DFT results

Compound & System & Functional & Remark & Result \\
\hline
dissociation of adsorbed MoO$_{2}$(NH)Br into adsorbed MoO$_{2}$NBr and H on Mo/N-terminated β-Mo$_{2}$N(001) & - & rev-vdW-DF2 & - & N-H bond length in the transition state (breaking bond) 1.50 Å; modulus of the imaginary harmonic frequency of the transition structure on a rigid slab 1390 cm^-1; q$_{Bader}$(ads) at the TS -1.94 e; ΔZPE‡ (forward) -0.18 eV \\
Si0.5Ge0.5(100), with OH on each dimer's Si and H on its Ge, on alternate sides of the row & removal of one surface atom as Si(g), 1.23 nm² cell & RPBE//r2SCAN+rVV10 & not checked against measurements; an upper bound; one random arrangement of the alloy & minimum removal energy over the sites sampled, any ligands coming from the surface 5.66 eV \\
Cu(111) (clean) vs. a-SiO$_{2}$ (4.1 OH nm⁻²) & initial uptake of RuO4 after the inhibitor pyrrole (100 Pa; a full layer wherever it stays), precursor at 10 Pa & transition-state theory on optB88-vdW//r2SCAN+rVV10 (no better than guessing on published processes) & r2SCAN+rVV10 missed its lab check on sticking probabilities; first steps on ideal surfaces, not a film's selectivity; one patch of a glass that a learned potential made; the limits are for a further step that takes 1 s or no time; the slab has a lower form; this approach missed its lab check on selectivity; uptake on Cu(111) is rough; uptake on SiO2 is rough & lower limit of log_10[R$_{uptake}$(Cu(111))/R$_{uptake}$(SiO$_{2}$)] at 150 °C 10.1; lower limit of log_10[R$_{uptake}$(Cu(111))/R$_{uptake}$(SiO$_{2}$)] at 250 °C 9.0; lower limit of log_10[R$_{uptake}$(Cu(111))/R$_{uptake}$(SiO$_{2}$)] at 350 °C 8.2; upper limit of log10 of the uptake rate on Cu(111) over that on SiO$_{2}$ at 150 °C 22.2; upper limit of log10 of the uptake rate on Cu(111) over that on SiO$_{2}$ at 250 °C 21.1; upper limit of log10 of the uptake rate on Cu(111) over that on SiO$_{2}$ at 350 °C 20.3 \\
InGaZnO$_{4}$ in a low-density amorphous state at 5.24 g/cm³ & Ga atom (bonded to 4 O at 1.76 to 2.08 Å), defect-free, quenched sample 3 & r2SCAN & such values missed their lab check; a learned potential made the glass & quadrupole interaction constant C_Q of the ⁷¹Ga nucleus 37.2 MHz; η$_{Q}$ 0.67 \\
β-Si3N4(0001) with 6.0 NH2 and 6.0 NH per nm² & etch step (*N)2(*NH)Si(CH3) + HF(g) + H2O(g) → (*N)2(*NH)SiF + CH4(g) + H2O(g) (HF replacing CH3, with H2O as the proton's relay), 1.50 nm² cell & RPBE//r2SCAN+rVV10 & r2SCAN+rVV10 missed its lab check on barriers & forward barrier from the adsorbed state 2.10 eV; barrier height relative to the separated reactants 1.48 eV; ΔE‡_rev (from an intermediate) 3.40 eV \\
amorphous InGaZnO_x (In/Ga/Zn molar ratio 1/2/1) & O atom (bonded to 3 In and 1 Ga; 3.67 Å from the defect) at interstitial H (charge +1; as a hydroxyl; nearest metals In at 2.7 Å, Ga at 2.9 Å, In at 2.9 Å, Ga at 3.2 Å and Ga at 3.3 Å) & HSE06 on r2SCAN geometries & such values missed their lab check; a learned potential made the glass; includes a lasting rearrangement of the glass; the sign means little, as η is near 1 & ¹⁷O NMR quadrupolar coupling parameter C_Q 4.33 MHz \\
gaseous Mn(allyl)⁺ & sextet, cation of: (allyl)manganese & B2GP-PLYP-D3(BJ)//ωB97X-D3(BJ) & the quartet is spin-contaminated, so the true gap may differ much & electronic energy of the S = 3/2 state relative to the S = 5/2 state 0.69 eV \\
a 5-layer stack of WS2 in AbA BcB AbA BaB CbC stacking & sites lettered from the bottom, anions in capitals & optB86b-vdW & not checked against measurements & lattice constant set equal to that of the freestanding monolayer 3.168 Å; interlayer binding energy per interface 25.18 meV Å⁻²; electrostatic potential of the top vacuum region relative to the bottom one 57.7 mV; OOP 2D polarization (positive when pointing up) 0.511 pC/m \\
gaseous SiMe(OH)3 & name: trihydroxy(methyl)silane & B2GP-PLYP-D3(BJ)//ωB97X-D3(BJ) & not checked against measurements & IE_v 11.25 eV; adiabatic ionization energy (AIE) 9.89 eV \\
Si & substitutional indium, charge 0, spin 1/2, about Cs symmetry, nucleus: Si with 4 Si at 2.34 to 2.36 Å, 6.16 Å from the atom with the most spin & PBEsol on HSE06 geometries & the cell is far too small for this state; the isotropic part lacks core polarization & A$_{iso}$(²⁹Si) -1.81 MHz; anisotropic ²⁹Si hyperfine constant b (A∥ = a + 2b) -2.32 MHz \\
dissociative electron ionisation of an isolated TeS$_{2}$ molecule into TeS⁺, atomic sulfur and 2 outgoing electrons & - & ωB97M-V//ωB97X-D3(BJ) & not checked against measurements & thermodynamic threshold (T = 0 K) 11.11 eV \\
an interstitial O at the 180° domain wall on (010) in polar orthorhombic (Pca21) Hf0.5Zr0.5O2 & with the tetragonal pattern reversed and the polar layers in register, which is locally Pbca, cations ordered in planes that alternate along c, charge -2, defect at (0, 0, 0.5) of the non-polar parent's cell, one defect per 53 Å² of wall, wall moving with oxygen crossing the cation plane & r2SCAN+rVV10 & not checked against measurements & pristine-wall migration barrier for the same area of wall 0.743 eV \\